Computed values

parallel bilayer of GaS on H-MoTe2 in AbA AbbA stacking, stacking listed bottom to top, anions in uppercase, layers strained to a common in-plane lattice constant by optB86b-vdW (remark: not checked against measurements) → change in electrostatic potential from the bottom vacuum to the top vacuum 7.5 mV
bilayer of WSSe (S-W-Se from the bottom) on MoSe2 midway between AbA BaB and AbA CbC stacking, stacking listed bottom to top, anions in uppercase, layers strained to a common in-plane lattice constant by rev-vdW-DF2 (remark: not checked against measurements) → change in electrostatic potential from the bottom vacuum to the top vacuum 659.2 mV
antiparallel bilayer of PtS2 on HfS2 midway between AbC AcB and AbC BaC stacking, stacking listed bottom to top, anions in uppercase, layers strained to a common in-plane lattice constant by HSE06-D3(BJ) on r²SCAN+rVV10 geometries (remark: not checked against measurements) → change in electrostatic potential from the bottom vacuum to the top vacuum -55.5 mV
3R-stacked bilayer WS<sub>2</sub> (AbA BcB), biaxial strain ε = -4%, site order: bottom to top, uppercase = anion by optB86b-vdW (remark: not checked against measurements) → change in electrostatic potential from the bottom vacuum to the top vacuum -42.8 mV, interlayer shear mode frequency in the rigid-layer approximation 16.3 cm^-1, layer-breathing mode (LBM) frequency for rigid layers 28.4 cm^-1, E<sub>VB</sub>(K) − E_(VB−1)(K) 48 meV, V<sub>top</sub> − V<sub>bottom</sub> (mean electrostatic potential at each layer's atoms) -40.8 mV
stack of MoSe2, WSe2 and WSe2 (bottom to top) in AbA CaC BcB stacking, stacking listed bottom to top, anions in uppercase, layers strained to a common in-plane lattice constant by HSE06-D3(BJ) on r²SCAN+rVV10 geometries (remark: not checked against measurements) → change in electrostatic potential from the bottom vacuum to the top vacuum 119.0 mV, OOP 2D polarization (positive when pointing up) 1.054 pC/m
bilayer of H-MoSTe (S-Mo-Te from the bottom) on WSe2 in AbA BcB stacking, stacking listed bottom to top, anions in uppercase, layers strained to a common in-plane lattice constant by optB86b-vdW (remark: not checked against measurements) → change in electrostatic potential from the bottom vacuum to the top vacuum 1258.8 mV, interlayer shear mode frequency in the rigid-layer approximation 18.0 cm^-1, layer-breathing mode (LBM) frequency for rigid layers 28.6 cm^-1
two-quintuple-layer α-In<sub>2</sub>Se<sub>3</sub> slab with stacking sequence AcBbA-BcCaB and both tetrahedral sides adjoining the van der Waals gap, biaxial strain ε = -1%, site order: bottom to top, uppercase = anion by rev-vdW-DF2 (remark: not checked against measurements; a layer's own planes slip at some shifts, so it may keep its form only by symmetry) → change in electrostatic potential from the bottom vacuum to the top vacuum -14.3 mV, interlayer shear mode frequency in the rigid-layer approximation 11.6 cm^-1, layer-breathing mode (LBM) frequency for rigid layers 21.0 cm^-1, V<sub>top</sub> − V<sub>bottom</sub> (mean electrostatic potential at each layer's atoms) -14.6 mV
van der Waals stack of 5 MoS<sub>2</sub> sheets in the order AbA, BcB, AbA, CaC, AbA, site letters run upward through the stack, cations lowercase and anions uppercase by HSE06-D3(BJ) on r²SCAN+rVV10 geometries (remark: not checked against measurements) → change in electrostatic potential from the bottom vacuum to the top vacuum 2.2 mV, OOP 2D polarization (positive when pointing up) 0.019 pC/m
AbC/AcB structure of antiparallel (AP) bilayer HfSe<sub>2</sub>, site letters run upward through the stack, cations lowercase and anions uppercase by r²SCAN+rVV10 (remark: not checked against measurements) → change in electrostatic potential from the bottom vacuum to the top vacuum 59.9 mV, V<sub>top</sub> − V<sub>bottom</sub> (mean electrostatic potential at each layer's atoms) 50.3 mV, electron transfer between the layers (positive when the upper layer gains electrons) -1.38 ×10¹² cm⁻²
parallel bilayer of MgCl2 on H-MoTe2 midway between AbA BcA and AbA CaB stacking, stacking listed bottom to top, anions in uppercase, layers strained to a common in-plane lattice constant by optB86b-vdW (remark: not checked against measurements) → change in electrostatic potential from the bottom vacuum to the top vacuum 163.3 mV
bilayer of H-WSTe (Te-W-S from the bottom) on WSe2 in AbA AcA stacking, stacking listed bottom to top, anions in uppercase, layers strained to a common in-plane lattice constant by rev-vdW-DF2 (remark: not checked against measurements) → change in electrostatic potential from the bottom vacuum to the top vacuum -1340.3 mV
180°-twisted heterobilayer of SnSe<sub>2</sub> atop ZrSe<sub>2</sub> with the stacking sequence AbC AcB, stacking listed bottom to top, anions in uppercase, layers strained to a common in-plane lattice constant by rev-vdW-DF2 (remark: not checked against measurements) → change in electrostatic potential from the bottom vacuum to the top vacuum 70.7 mV, interlayer shear mode frequency in the rigid-layer approximation 15.8 cm^-1, layer-breathing mode (LBM) frequency for rigid layers 30.4 cm^-1
bilayer of α-In2Se3-type Ga2S3 (fourfold side down) in AbBcA BcCaB stacking, site letters run upward through the stack, cations lowercase and anions uppercase by rev-vdW-DF2 (remark: not checked against measurements) → change in electrostatic potential from the bottom vacuum to the top vacuum -2742.8 mV, interlayer shear mode frequency in the rigid-layer approximation 16.8 cm^-1, layer-breathing mode (LBM) frequency for rigid layers 28.0 cm^-1
a parallel bilayer of ZrS2 on H-MoTe2 midway between AbA BcA and AbA CaB stacking, sites lettered from the bottom, anions in capitals, strained to a common lattice by rev-vdW-DF2 (remark: not checked against measurements; rough, as the gap is nearly or fully closed) → change in electrostatic potential from the bottom vacuum to the top vacuum -443.1 mV
parallel bilayer of CdI2-type CaCl2 on InSe in AbbA CaB stacking, stacking listed bottom to top, anions in uppercase, layers strained to a common in-plane lattice constant by rev-vdW-DF2 (remark: not checked against measurements) → change in electrostatic potential from the bottom vacuum to the top vacuum 53.5 mV, interlayer shear mode frequency in the rigid-layer approximation 18.7 cm^-1, layer-breathing mode (LBM) frequency for rigid layers 31.0 cm^-1
5-layer-thick WSe<sub>2</sub> nanosheet stacked as AbA BcB CaC AbA BcB, site letters run upward through the stack, cations lowercase and anions uppercase by HSE06-D3(BJ) on r²SCAN+rVV10 geometries (remark: not checked against measurements) → change in electrostatic potential from the bottom vacuum to the top vacuum -182.6 mV, OOP 2D polarization (positive when pointing up) -1.617 pC/m
van der Waals stack of 4 MoSe<sub>2</sub> monolayers in the order AbA, BcB, CaC, BcB, site letters run upward through the stack, cations lowercase and anions uppercase by HSE06-D3(BJ) on r²SCAN+rVV10 geometries (remark: not checked against measurements) → change in electrostatic potential from the bottom vacuum to the top vacuum -48.1 mV, OOP 2D polarization (positive when pointing up) -0.426 pC/m
a 6-layer stack of InSe in AbbA BccB AbbA BccB AbbA BccB stacking, sites lettered from the bottom, anions in capitals by HSE06-D3(BJ) on r²SCAN+rVV10 geometries (remark: not checked against measurements) → change in electrostatic potential from the bottom vacuum to the top vacuum 0.4 mV, OOP 2D polarization (positive when pointing up) 0.004 pC/m
a parallel bilayer of PtSe2 on SnS2 in AbC CaB stacking, sites lettered from the bottom, anions in capitals, strained to a common lattice by HSE06-D3(BJ) on r²SCAN+rVV10 geometries (remark: not checked against measurements) → change in electrostatic potential from the bottom vacuum to the top vacuum -46.2 mV
parallel bilayer of boron phosphide on MoS2 in AbA Ca stacking, stacking listed bottom to top, anions in uppercase, layers strained to a common in-plane lattice constant by rev-vdW-DF2 (remark: not checked against measurements) → change in electrostatic potential from the bottom vacuum to the top vacuum 230.9 mV, layer-breathing mode (LBM) frequency for rigid layers 53.8 cm^-1
AbC/AcB structure of antiparallel (AP) bilayer ZrSe<sub>2</sub>, compressive normal stress of 4 GPa across the layers, letters run bottom to top, capital letters denote anions by optB86b-vdW (remark: not checked against measurements) → change in electrostatic potential from the bottom vacuum to the top vacuum 105.2 mV, interlayer shear mode frequency in the rigid-layer approximation 22.4 cm^-1, layer-breathing mode (LBM) frequency for rigid layers 53.3 cm^-1, V<sub>top</sub> − V<sub>bottom</sub> (mean electrostatic potential at each layer's atoms) 84.0 mV
AbbA AcB-stacked antiparallel heterobilayer of HfSe<sub>2</sub> on GaSe, stacking listed bottom to top, anions in uppercase, layers strained to a common in-plane lattice constant by HSE06-D3(BJ) on r²SCAN+rVV10 geometries (remark: not checked against measurements) → change in electrostatic potential from the bottom vacuum to the top vacuum -70.2 mV
antiparallel MoS<sub>2</sub>/WS<sub>2</sub> van der Waals bilayer with stacking sequence AbA/BaB (bottom layer first), stacking listed bottom to top, anions in uppercase, layers strained to a common in-plane lattice constant by optB86b-vdW (remark: not checked against measurements) → change in electrostatic potential from the bottom vacuum to the top vacuum 34.2 mV, interlayer shear mode frequency in the rigid-layer approximation 19.8 cm^-1, layer-breathing mode (LBM) frequency for rigid layers 34.5 cm^-1
R-type H-MoTe<sub>2</sub> homobilayer with AbA BcB registry, biaxial strain ε = -2%, site order: bottom to top, uppercase = anion by optB86b-vdW (remark: not checked against measurements) → change in electrostatic potential from the bottom vacuum to the top vacuum -45.4 mV, interlayer shear mode frequency in the rigid-layer approximation 15.4 cm^-1, layer-breathing mode (LBM) frequency for rigid layers 24.0 cm^-1, E<sub>VB</sub>(K) − E_(VB−1)(K) 54 meV, V<sub>top</sub> − V<sub>bottom</sub> (mean electrostatic potential at each layer's atoms) -41.8 mV
parallel two-layer stack with GaSe (AbbA sites) below and ZrSe<sub>2</sub> (CaB sites) above, stacking listed bottom to top, anions in uppercase, layers strained to a common in-plane lattice constant by HSE06-D3(BJ) on r²SCAN+rVV10 geometries (remark: not checked against measurements) → change in electrostatic potential from the bottom vacuum to the top vacuum 27.4 mV
a parallel bilayer of SnSe2 on GaSe in AbbA AbC stacking, sites lettered from the bottom, anions in capitals, strained to a common lattice by optB86b-vdW (remark: not checked against measurements) → change in electrostatic potential from the bottom vacuum to the top vacuum -81.0 mV
bilayer of WSSe (S-W-Se from the bottom) on MoSSe (Se-Mo-S from the bottom) in AbA BaB stacking, stacking listed bottom to top, anions in uppercase, layers strained to a common in-plane lattice constant by HSE06-D3(BJ) on r²SCAN+rVV10 geometries (remark: not checked against measurements) → change in electrostatic potential from the bottom vacuum to the top vacuum -9.6 mV
AbC/AcB structure of antiparallel (AP) bilayer PtSe<sub>2</sub>, biaxial strain ε = -4%, site order: bottom to top, uppercase = anion by rev-vdW-DF2 (remark: not checked against measurements) → change in electrostatic potential from the bottom vacuum to the top vacuum 73.5 mV, interlayer shear mode frequency in the rigid-layer approximation 16.4 cm^-1, layer-breathing mode (LBM) frequency for rigid layers 24.1 cm^-1, V<sub>top</sub> − V<sub>bottom</sub> (mean electrostatic potential at each layer's atoms) 61.6 mV
antiparallel bilayer of GaSe-type AlS on H-MoTe2 in AbA CbbC stacking, stacking listed bottom to top, anions in uppercase, layers strained to a common in-plane lattice constant by rev-vdW-DF2 (remark: not checked against measurements) → change in electrostatic potential from the bottom vacuum to the top vacuum 84.0 mV, interlayer shear mode frequency in the rigid-layer approximation 14.6 cm^-1, layer-breathing mode (LBM) frequency for rigid layers 31.2 cm^-1
bilayer of MoSSe (S-Mo-Se from the bottom) in AbA AbA stacking, site letters run upward through the stack, cations lowercase and anions uppercase by HSE06-D3(BJ) on r²SCAN+rVV10 geometries (remark: not checked against measurements) → change in electrostatic potential from the bottom vacuum to the top vacuum 1527.5 mV
WSSe monolayer stacked on a WSe<sub>2</sub> monolayer in the AbA BaB configuration with its Se-W-S planes running upward, stacking listed bottom to top, anions in uppercase, layers strained to a common in-plane lattice constant by rev-vdW-DF2 (remark: not checked against measurements) → change in electrostatic potential from the bottom vacuum to the top vacuum -711.6 mV, interlayer shear mode frequency in the rigid-layer approximation 16.6 cm^-1, layer-breathing mode (LBM) frequency for rigid layers 27.5 cm^-1
bilayer of GaSe-type In2SSe (S-In-In-Se from the bottom) on InSe midway between AbbA BccB and AbbA CaaC stacking, stacking listed bottom to top, anions in uppercase, layers strained to a common in-plane lattice constant by optB86b-vdW (remark: not checked against measurements) → change in electrostatic potential from the bottom vacuum to the top vacuum 178.7 mV